We ran HSE06-D3(BJ)//r2SCAN+rVV10 with a ωB97M-V cluster correction on the etch step (*O)3Ti(OH) + HF(g) + H2O(g) → (*O)3TiF + H2O(g) + H2O(g) (HF replacing OH, with H2O as the proton's relay; Ti in place of the reacting Si atom) on (101) surface of α-cristobalite SiO2 with a single-silanol density of 4.9 nm⁻² (A_cell = 1.63 nm²) (remark: r2SCAN+rVV10 missed its lab check on barriers; a barrierless path may exist; a higher saddle may lie on the way; the saddle covers only a later part of the step; the saddle covers only part of the step) and found that its transition-state energy relative to the adsorbed products is 0.17 eV.
We ran HSE06 on r2SCAN geometries on an O vacancy (charge +1; the missing O was bonded to 2 In and 1 Ga; nearest metals In at 2.0 Å, In at 2.1 Å, Ga at 2.3 Å, Ga at 3.5 Å and In at 3.8 Å) in amorphous InGaZnO4 (cooled at 270 K/ps) (remark: not checked against measurements; a learned potential made the glass; this form is never the stable one in HSE06) and found that its standard deviation σ of the entire In, Ga and H hyperfine pattern in ESR is 479.2 mT, its second-moment width √M_2 of the full In, Ga and H ESR hyperfine envelope omitting the nucleus with the largest share of M_2 is 29.6 mT and its spin participation number divided by the number of atoms in the cell (N ≈ 170) is 0.028.